Calculated properties

With DFT (PBEsol), we obtain for PtNiAl2 (I-4m2) a C13 of 120.4 GPa, a C33 of 285.9 GPa, a C44 of 66.19 GPa, a Drude plasma energy ħω_p averaged over directions of 5.528 eV, a basal-plane Drude plasma energy ħω_p of 6.110 eV and a c-axis Drude plasma frequency of 4.125 eV.
With DFT (PBEsol), we obtain for silver mercuric iodide (#111) a C13 of 14.36 GPa, a C33 of 21.35 GPa, a C44 of 10.11 GPa, an isotropic Poisson ratio (VRH) of 0.328, a polycrystalline P-wave velocity of 1.992 km s⁻¹ and a transverse sound velocity v_t of the polycrystalline aggregate of 1.007 km s⁻¹.
Calculations on CsRbK₂S₂ (#99) with DFT (PBEsol) yield a C13 of 14.82 GPa, a C33 of 34.59 GPa, a C44 of 4.56 GPa, an isotropic Poisson ratio (VRH) of 0.333, a polycrystalline P-wave velocity of 3.041 km s⁻¹ and a transverse sound velocity v_t of the polycrystalline aggregate of 1.521 km s⁻¹.
With DFT (PBEsol), we obtain for VMn₂ (#139) a C13 of 168.7 GPa, a C33 of 480.9 GPa, a C44 of 100.6 GPa, an isotropic Poisson ratio (VRH) of 0.307, a polycrystalline P-wave velocity of 7.387 km s⁻¹ and a transverse sound velocity v_t of the polycrystalline aggregate of 3.902 km s⁻¹.
Calculations on KHI₂ (#140) with DFT (PBEsol) yield a C13 of 5.63 GPa, a C33 of 12.82 GPa, a C44 of 3.88 GPa, an isotropic Poisson ratio (VRH) of 0.275, a polycrystalline P-wave velocity of 2.246 km s⁻¹ and a transverse sound velocity v_t of the polycrystalline aggregate of 1.251 km s⁻¹.
Calculations on Fe₂Ni₃Ag (#123) with DFT (PBEsol) yield a C13 of 156.8 GPa, a C33 of 253.7 GPa, a C44 of 102.8 GPa, a largest on-site spin moment of 2.619 μ_B, an isotropic Poisson ratio (VRH) of 0.324 and a polycrystalline P-wave velocity of 5.600 km s⁻¹.
Calculations on Sr₃Fe₂PbO₉ (#164) with DFT (PBEsol) (remark: doubtful: it relaxed to a cell whose proportions differ from the given one's by over 8%) yield a C13 of 48.97 GPa, a C33 of 67.85 GPa, a C44 of 64.20 GPa, a largest on-site spin moment of 2.284 μ_B, an isotropic Poisson ratio (VRH) of 0.210 and a polycrystalline P-wave velocity of 4.919 km s⁻¹.
With DFT (PBEsol), we obtain for HgZnSi₂P₄ (#82) a C13 of 68.26 GPa, a C33 of 129.6 GPa, a C44 of 63.32 GPa, an isotropic Poisson ratio (VRH) of 0.269, a polycrystalline P-wave velocity of 5.723 km s⁻¹ and a transverse sound velocity v_t of the polycrystalline aggregate of 3.218 km s⁻¹.
With SOGGA, we obtain for MgZrGa₂ (#123) a C13 of 63.16 GPa, a C33 of 188.3 GPa, a C44 of 72.45 GPa, an isotropic Poisson ratio (VRH) of 0.215, a polycrystalline P-wave velocity of 5.526 km s⁻¹ and a transverse sound velocity v_t of the polycrystalline aggregate of 3.328 km s⁻¹.
Calculations on D022 MoNi₃ (#139) with r2SCAN meta-GGA yield a C13 of 201.3 GPa, a C33 of 354.8 GPa, a C44 of 146.3 GPa, an isotropic Poisson ratio (VRH) of 0.322, a polycrystalline P-wave velocity of 6.340 km s⁻¹ and a transverse sound velocity v_t of the polycrystalline aggregate of 3.246 km s⁻¹.
Calculations on MgLa₂FeSe₆ (#148) with DFT (PBEsol) yield a C13 of 42.71 GPa, a C33 of 72.55 GPa, a C44 of 9.52 GPa, a largest on-site spin moment of 1.359 μ_B, an isotropic Poisson ratio (VRH) of 0.422 and a polycrystalline P-wave velocity of 3.536 km s⁻¹.
With DFT (PBEsol), we obtain for RbNa2BN2 (I4/mmm) a C13 of 33.21 GPa, a C33 of 67.35 GPa, a C44 of 7.94 GPa, an isotropic Poisson ratio (VRH) of 0.341, a polycrystalline P-wave velocity of 4.700 km s⁻¹ and a transverse sound velocity v_t of the polycrystalline aggregate of 2.307 km s⁻¹.
With DFT (PBEsol), we obtain for Cd2ScBiO6 (R3) a C13 of 101.2 GPa, a C33 of 175.9 GPa, a C44 of 63.97 GPa, an isotropic Poisson ratio (VRH) of 0.315, a polycrystalline P-wave velocity of 5.576 km s⁻¹ and a transverse sound velocity v_t of the polycrystalline aggregate of 2.896 km s⁻¹.
With rVV10, we obtain for CaZnAsCl (#166) a C13 of 20.79 GPa, a C33 of 36.82 GPa, a C44 of 16.29 GPa and an isotropic Poisson ratio (VRH) of 0.258.
With DFT (PBEsol), we obtain for Ba₂Lu₂O₅ (#123) a C13 of 62.89 GPa, a C33 of 131.6 GPa, a C44 of 40.04 GPa and an isotropic Poisson ratio (VRH) of 0.387.
With GFN1-xTB (tight binding), we obtain for TiGe₃C₄ (#156) a C13 of 81.41 GPa, a C33 of 295.2 GPa, a C44 of 59.78 GPa, an isotropic Poisson ratio (VRH) of 0.280, a polycrystalline P-wave velocity of 7.064 km s⁻¹ and a transverse sound velocity v_t of the polycrystalline aggregate of 3.902 km s⁻¹.
Calculations on ZnNi₂Ga (#123) with DFT (PBEsol) yield a C13 of 163.0 GPa, a C33 of 199.1 GPa, a C44 of 107.7 GPa, an isotropic Poisson ratio (VRH) of 0.342, a polycrystalline P-wave velocity of 5.359 km s⁻¹ and a transverse sound velocity v_t of the polycrystalline aggregate of 2.629 km s⁻¹.
With DFT (PBEsol), we obtain for Ti2PdFeZn2In2 (P-4m2) a C13 of 120.9 GPa, a C33 of 148.0 GPa, a C44 of 70.28 GPa, a largest on-site spin moment of 1.597 μ_B, an isotropic Poisson ratio (VRH) of 0.385 and a polycrystalline P-wave velocity of 4.511 km s⁻¹.
Calculations on SrPbHg₂O₂S₂ (#156) with rVV10 yield a C13 of 45.66 GPa, a C33 of 82.25 GPa, a C44 of 10.18 GPa and an isotropic Poisson ratio (VRH) of 0.383.
With HSEsol, we obtain for RuIr2Cu (P4/mmm) a C13 of 228.0 GPa, a C33 of 399.0 GPa, a C44 of 200.7 GPa, an isotropic Poisson ratio (VRH) of 0.258, a polycrystalline P-wave velocity of 5.665 km s⁻¹ and a transverse sound velocity v_t of the polycrystalline aggregate of 3.235 km s⁻¹.
Calculations on Mg₂CdZn₂O₅ (#119) with HISS yield a C13 of 123.1 GPa, a C33 of 162.9 GPa, a C44 of 66.15 GPa, an isotropic Poisson ratio (VRH) of 0.357, a polycrystalline P-wave velocity of 6.267 km s⁻¹ and a transverse sound velocity v_t of the polycrystalline aggregate of 2.951 km s⁻¹.
Calculations on LiLaAg2 (R-3m) with DFT (PBEsol) yield a C13 of 41.10 GPa, a C33 of 82.14 GPa, a C44 of 22.06 GPa, an isotropic Poisson ratio (VRH) of 0.327, a polycrystalline P-wave velocity of 3.495 km s⁻¹ and a transverse sound velocity v_t of the polycrystalline aggregate of 1.771 km s⁻¹.
Calculations on Sr₄CdS₅ (#139) with HSE06 hybrid DFT yield a C13 of 24.82 GPa, a C33 of 116.0 GPa, a C44 of 26.82 GPa, an isotropic Poisson ratio (VRH) of 0.243, a polycrystalline P-wave velocity of 4.972 km s⁻¹ and a transverse sound velocity v_t of the polycrystalline aggregate of 2.897 km s⁻¹.
With DFT (PBEsol), we obtain for K2InH5 (P4/mmm) a C13 of 9.01 GPa, a C33 of 61.65 GPa, a C44 of 9.31 GPa, an isotropic Poisson ratio (VRH) of 0.252, a polycrystalline P-wave velocity of 3.613 km s⁻¹ and a transverse sound velocity v_t of the polycrystalline aggregate of 2.082 km s⁻¹.
With DFT (PBEsol), we obtain for YSc4InN6 (P3m1) a C13 of 98.91 GPa, a C33 of 390.6 GPa, a C44 of 117.5 GPa, an isotropic Poisson ratio (VRH) of 0.228, a polycrystalline P-wave velocity of 8.295 km s⁻¹ and a transverse sound velocity v_t of the polycrystalline aggregate of 4.923 km s⁻¹.
With r2SCAN meta-GGA, we obtain for MgGa₂Ge (#123) (remark: doubtful: it relaxed to a cell whose proportions differ from the given one's by over 8%) a C13 of 45.03 GPa, a C33 of 76.68 GPa, a C44 of 4.58 GPa, a Drude plasma energy ħω_p averaged over directions of 10.22 eV, a basal-plane Drude plasma energy ħω_p of 9.498 eV and a c-axis Drude plasma frequency of 11.52 eV.
With HSE06 hybrid DFT, we obtain for NbZn (P4/mmm) a C13 of 112.9 GPa, a C33 of 202.5 GPa, a C44 of 131.2 GPa, an isotropic Poisson ratio (VRH) of 0.284, a polycrystalline P-wave velocity of 5.543 km s⁻¹ and a transverse sound velocity v_t of the polycrystalline aggregate of 3.042 km s⁻¹.
With HSE06 hybrid DFT, we obtain for YTlSTe (#160) a C13 of 13.21 GPa, a C33 of 39.29 GPa, a C44 of 8.63 GPa, an isotropic Poisson ratio (VRH) of 0.279, a polycrystalline P-wave velocity of 2.796 km s⁻¹ and a transverse sound velocity v_t of the polycrystalline aggregate of 1.547 km s⁻¹.
Calculations on Gd3Te2Se (P-3m1) with HSE06 hybrid DFT (remark: not the ground state) yield a C13 of 57.43 GPa, a C33 of 87.35 GPa, a C44 of 56.10 GPa, a largest on-site spin moment of 7.260 μ_B, an isotropic Poisson ratio (VRH) of 0.304 and a polycrystalline P-wave velocity of 3.676 km s⁻¹.
With DFT (PBEsol), we obtain for AgPdCuSn (I-4m2) a C13 of 125.0 GPa, a C33 of 163.5 GPa, a C44 of 45.98 GPa, a Drude plasma energy ħω_p averaged over directions of 7.157 eV, a basal-plane Drude plasma energy ħω_p of 6.964 eV and a c-axis Drude plasma frequency of 7.526 eV.
Calculations on PbSiTeO₆ (#149) with DFT (PBEsol) yield a C13 of 64.29 GPa, a C33 of 139.3 GPa, a C44 of 44.69 GPa, an isotropic Poisson ratio (VRH) of 0.296, a polycrystalline P-wave velocity of 5.512 km s⁻¹ and a transverse sound velocity v_t of the polycrystalline aggregate of 2.969 km s⁻¹.
With DFT (PBEsol), we obtain for Zn5S4Te (I-4) a C13 of 57.98 GPa, a C33 of 97.70 GPa, a C44 of 44.07 GPa, an isotropic Poisson ratio (VRH) of 0.305, a polycrystalline P-wave velocity of 4.941 km s⁻¹ and a transverse sound velocity v_t of the polycrystalline aggregate of 2.619 km s⁻¹.